Computed values

* K₂Zn(CO₃)₂ in R-3m: DFT-HSE06 theoretical direct band gap 5.08 eV
* NaLiCoN in Pmmm: DFT-r2SCAN theoretical direct band gap 0.60 eV